{"formula": "reaction of Mo(NH2)Cl3 with NH3 to form Mo(NH2)2Cl2 and HCl in the gas phase", "xc": "CCSD(T)//ωB97X-D3(BJ)", "remark": "the same calculation in ωB97M-V missed its lab check on transition metals' reaction enthalpies", "ΔrH(298 K) [kJ mol⁻¹]": 52.1}
{"formula": "the gas-phase ligand exchange TiH(CH3)Cp2 + SiH4 → TiH2Cp2 + SiH3CH3", "xc": "PBE0-D3(BJ)//ωB97X-D3(BJ)", "remark": "not checked against measurements", "ΔrH(298 K) [kJ mol⁻¹]": -29.5}
{"formula": "the gas-phase reaction MoH2Cp2 + Si(OCH3)(OSiH3)3 → MoH(OSi(OSiH3)3)Cp2 + CH4", "case": "second reactant: a molecular model of a methoxy group; surface modeled: silica", "xc": "PW6B95-D3(BJ)//ωB97X-D3(BJ)", "remark": "not checked against measurements", "ΔrH(298 K) [kJ mol⁻¹]": -130.3}
{"formula": "insertion channel of the gas-phase SiF2 + ZrF4 reaction leading to Zr(SiF3)F3", "xc": "CCSD(T)//ωB97X-D3(BJ)", "remark": "the same calculation in ωB97M-V missed its lab check on transition metals' reaction enthalpies; a species has a lower isomer", "ΔrH(298 K) [kJ mol⁻¹]": -53.5}
{"formula": "gas-phase ligand exchange between Ti(CH3)Cl3 and AlCl3 to form TiCl4 and Al(CH3)Cl2", "xc": "r2SCAN-D4//ωB97X-D3(BJ)", "remark": "not checked against measurements", "ΔrH(298 K) [kJ mol⁻¹]": -24.7}
{"formula": "gas-phase ligand exchange between SiBr4 and SiH2I2 to form SiBr3I and SiH2BrI", "xc": "PW6B95-D3(BJ)//ωB97X-D3(BJ)", "remark": "not checked against measurements", "ΔrH(298 K) [kJ mol⁻¹]": 0.8}
{"formula": "gas-phase ligand exchange Ir(CH2CHCHCH2)Cp + Al(CH3)3 → Ir(CH2CHCHCH2)(CH3) + Al(CH3)2Cp", "xc": "PW6B95-D3(BJ)//ωB97X-D3(BJ)", "remark": "not checked against measurements", "ΔrH(298 K) [kJ mol⁻¹]": 172.2}
{"formula": "reaction of Ti(NH2)2Cl2 with NH3 to form Ti(NH2)3Cl and HCl in the gas phase", "xc": "PW6B95-D3(BJ)//ωB97X-D3(BJ)", "remark": "the same calculation in ωB97M-V missed its lab check on transition metals' reaction enthalpies", "ΔrH(298 K) [kJ mol⁻¹]": 81.7}
{"formula": "gas-phase insertion Ti(CH3)2Cp2 + SiH2 → Ti(SiH2CH3)(CH3)Cp2", "xc": "ωB97M-V//ωB97X-D3(BJ)", "remark": "this method missed its lab check on transition metals' reaction enthalpies", "ΔrH(298 K) [kJ mol⁻¹]": -279.4, "reaction free energy ΔG at 100 °C and 1 bar [kJ mol⁻¹]": -218.4, "reaction free energy ΔG at 200 °C and 1 bar [kJ mol⁻¹]": -201.9, "reaction free energy ΔG at 300 °C and 1 bar [kJ mol⁻¹]": -185.5, "reaction free energy ΔG at 400 °C and 1 bar [kJ mol⁻¹]": -169.2}
{"formula": "gas-phase reaction Mo((CH3)3CN)2(N(CH3)2)2 + SiH3OH → Mo((CH3)3CNH)((CH3)3CN)(N(CH3)2)2(OSiH3)", "case": "second reactant: a molecular model of a lone silanol, in its smallest model; surface modeled: silica", "xc": "r2SCAN-D4//ωB97X-D3(BJ)", "remark": "not checked against measurements", "ΔrH(298 K) [kJ mol⁻¹]": -57.6}
{"formula": "gas-phase oxidative addition IrCp + CH4 → IrH(CH3)Cp", "xc": "r2SCAN-D4//ωB97X-D3(BJ)", "remark": "the same calculation in ωB97M-V missed its lab check on transition metals' reaction enthalpies; strong spin-orbit coupling is left out", "ΔrH(298 K) [kJ mol⁻¹]": -215.4}
{"formula": "homogeneous gas reaction in which RhCl3 oxidatively adds H2S to afford RhH(SH)Cl3", "xc": "PW6B95-D3(BJ)//ωB97X-D3(BJ)", "remark": "the same calculation in ωB97M-V missed its lab check on transition metals' reaction enthalpies; a ground state's spin is unsure; a species has a lower, rearranged form", "ΔrH(298 K) [kJ mol⁻¹]": -3.6}
{"formula": "gas-phase reaction MoH2Cp2 + cyclo[NHSiH2NHSiH2] → MoH(cyclo[NSiH2NHSiH2])Cp2 + H2", "case": "second reactant: a molecular model of a silazane ring of two Si; surface modeled: silicon nitride", "xc": "PBE0-D3(BJ)//ωB97X-D3(BJ)", "remark": "not checked against measurements; a structure keeps a stray imaginary mode", "ΔrH(298 K) [kJ mol⁻¹]": 26.5}
{"formula": "gas-phase protolytic ligand exchange between HfI4 and (CH3)3CNH2 forming Hf((CH3)3CNH)I3 and HI", "xc": "ωB97M-V//ωB97X-D3(BJ)", "remark": "this method missed its lab check on transition metals' reaction enthalpies", "ΔrH(298 K) [kJ mol⁻¹]": 36.9, "reaction free energy ΔG at 100 °C and 1 bar [kJ mol⁻¹]": 38.3, "reaction free energy ΔG at 200 °C and 1 bar [kJ mol⁻¹]": 39.0, "reaction free energy ΔG at 300 °C and 1 bar [kJ mol⁻¹]": 39.7, "reaction free energy ΔG at 400 °C and 1 bar [kJ mol⁻¹]": 40.3}
{"formula": "gas-phase abstraction Ru(EtCp)2 + F → Ru(cyclo[C(CH2CH2)CHCHCHCH])(EtCp) + HF", "xc": "r2SCAN-D4//ωB97X-D3(BJ)", "remark": "the same calculation in ωB97M-V missed its lab check on transition metals' reaction enthalpies", "ΔrH(298 K) [kJ mol⁻¹]": -154.2}
{"formula": "gas-phase protolysis SiH(CH3)3 + CH3C(O)OH → SiH(CH3)2(OC(CH3)(O)) + CH4", "xc": "PBE0-D3(BJ)//ωB97X-D3(BJ)", "ΔrH(298 K) [kJ mol⁻¹]": -94.8}
{"formula": "the gas-phase protolysis Zn(C2H5)(OH) + H2O → Zn(OH)2 + C2H6", "xc": "PBE0-D3(BJ)//ωB97X-D3(BJ)", "ΔrH(298 K) [kJ mol⁻¹]": -47.2}
{"formula": "gas-phase ligand exchange MoHCp(CO)3 + SiH2Cl2 → MoCpCl(CO)3 + SiH3Cl", "xc": "ωB97M-V//ωB97X-D3(BJ)", "remark": "not checked against measurements", "ΔrH(298 K) [kJ mol⁻¹]": 54.8, "reaction free energy ΔG at 100 °C and 1 bar [kJ mol⁻¹]": 57.3, "reaction free energy ΔG at 200 °C and 1 bar [kJ mol⁻¹]": 58.1, "reaction free energy ΔG at 300 °C and 1 bar [kJ mol⁻¹]": 58.9, "reaction free energy ΔG at 400 °C and 1 bar [kJ mol⁻¹]": 59.7}
{"formula": "the gas-phase abstraction MoBr4 + SiCl3 → MoBr3 + SiBrCl3", "xc": "ωB97M-V//ωB97X-D3(BJ)", "remark": "this method missed its lab check on transition metals' reaction enthalpies", "ΔrH(298 K) [kJ mol⁻¹]": -126.6, "reaction free energy ΔG at 100 °C and 1 bar [kJ mol⁻¹]": -127.8, "reaction free energy ΔG at 200 °C and 1 bar [kJ mol⁻¹]": -128.7, "reaction free energy ΔG at 300 °C and 1 bar [kJ mol⁻¹]": -129.6, "reaction free energy ΔG at 400 °C and 1 bar [kJ mol⁻¹]": -130.5}
{"formula": "gas-phase abstraction MoH2(EtCp)2 + CH3 → MoH2(cyclo[C(CH2CH2)CHCHCHCH])(EtCp) + CH4", "xc": "PBE0-D3(BJ)//ωB97X-D3(BJ)", "remark": "the same calculation in ωB97M-V missed its lab check on transition metals' reaction enthalpies", "ΔrH(298 K) [kJ mol⁻¹]": -16.8}
{"formula": "the gas-phase ligand exchange ZrCl4 + BBr3 → ZrBrCl3 + BBr2Cl", "xc": "r2SCAN-D4//ωB97X-D3(BJ)", "remark": "not checked against measurements", "ΔrH(298 K) [kJ mol⁻¹]": -10.2}
{"formula": "gas-phase ligand exchange between SiH3OCH3 and BH3 to form SiH4 and BH2OCH3", "xc": "ωB97M-V//ωB97X-D3(BJ)", "remark": "not checked against measurements", "ΔrH(298 K) [kJ mol⁻¹]": -71.8, "reaction free energy ΔG at 100 °C and 1 bar [kJ mol⁻¹]": -67.6, "reaction free energy ΔG at 200 °C and 1 bar [kJ mol⁻¹]": -66.5, "reaction free energy ΔG at 300 °C and 1 bar [kJ mol⁻¹]": -65.3, "reaction free energy ΔG at 400 °C and 1 bar [kJ mol⁻¹]": -64.2}
{"formula": "reaction of MoCl4 with H2O2 to form Mo(OOH)Cl3 and HCl in the gas phase", "xc": "ωB97M-V//ωB97X-D3(BJ)", "remark": "this method missed its lab check on transition metals' reaction enthalpies", "ΔrH(298 K) [kJ mol⁻¹]": -7.0, "reaction free energy ΔG at 100 °C and 1 bar [kJ mol⁻¹]": -4.9, "reaction free energy ΔG at 200 °C and 1 bar [kJ mol⁻¹]": -4.8, "reaction free energy ΔG at 300 °C and 1 bar [kJ mol⁻¹]": -4.9, "reaction free energy ΔG at 400 °C and 1 bar [kJ mol⁻¹]": -5.1}
{"formula": "gas-phase ligand exchange between Sn(C2H5)Cl3 and Zn(C2H5)2 to form Sn(C2H5)2Cl2 and Zn(C2H5)Cl", "xc": "ωB97M-V//ωB97X-D3(BJ)", "remark": "not checked against measurements", "ΔrH(298 K) [kJ mol⁻¹]": -81.4, "reaction free energy ΔG at 100 °C and 1 bar [kJ mol⁻¹]": -74.5, "reaction free energy ΔG at 200 °C and 1 bar [kJ mol⁻¹]": -72.7, "reaction free energy ΔG at 300 °C and 1 bar [kJ mol⁻¹]": -70.8, "reaction free energy ΔG at 400 °C and 1 bar [kJ mol⁻¹]": -69.0}
{"formula": "gas-phase ligand exchange between WHCl5 and AlH3 to form WH2Cl4 and AlH2Cl", "xc": "CCSD(T)//ωB97X-D3(BJ)", "remark": "not checked against measurements", "ΔrH(298 K) [kJ mol⁻¹]": -138.3}
{"formula": "gas-phase abstraction Ir(EtCp)(CO)2 + H → Ir(cyclo[C(CH2CH2)CHCHCHCH])(CO)2 + H2", "xc": "PBE0-D3(BJ)//ωB97X-D3(BJ)", "remark": "the same calculation in ωB97M-V missed its lab check on transition metals' reaction enthalpies", "ΔrH(298 K) [kJ mol⁻¹]": -5.7}
{"formula": "gas-phase reaction Ta(N(CH3)2)5 + SiH3OH → Ta(N(CH3)2)4(OSiH3) + HN(CH3)2", "case": "second reactant: a molecular model of a lone silanol, in its smallest model; surface modeled: silica", "xc": "PBE0-D3(BJ)//ωB97X-D3(BJ)", "remark": "not checked against measurements", "ΔrH(298 K) [kJ mol⁻¹]": -80.9}
{"formula": "reaction of Ti(OH)2I2 with H2O to form Ti(OH)3I and HI in the gas phase", "xc": "PBE0-D3(BJ)//ωB97X-D3(BJ)", "remark": "the same calculation in ωB97M-V missed its lab check on transition metals' reaction enthalpies", "ΔrH(298 K) [kJ mol⁻¹]": 14.3}
{"formula": "reaction of SiBr2I2 with HI to form SiBrI3 and HBr in the gas phase", "xc": "r2SCAN-D4//ωB97X-D3(BJ)", "ΔrH(298 K) [kJ mol⁻¹]": 10.4}
{"formula": "the gas-phase protolysis SiH3N(CH3)2 + CH3C(O)OH → SiH3OC(CH3)(O) + HN(CH3)2", "xc": "r2SCAN-D4//ωB97X-D3(BJ)", "ΔrH(298 K) [kJ mol⁻¹]": -34.7}
{"formula": "gas-phase insertion Al(CH3CH(CH3)O)(CH3)2 + GeH2 → Al(CH3CH(CH3)O)(GeH2CH3)(CH3)", "xc": "r2SCAN-D4//ωB97X-D3(BJ)", "ΔrH(298 K) [kJ mol⁻¹]": -180.7}
{"formula": "the gas-phase ligand exchange Nb(N(CH3)2)5 + BH3 → NbH(N(CH3)2)4 + BH2N(CH3)2", "xc": "PW6B95-D3(BJ)//ωB97X-D3(BJ)", "remark": "not checked against measurements", "ΔrH(298 K) [kJ mol⁻¹]": -105.9}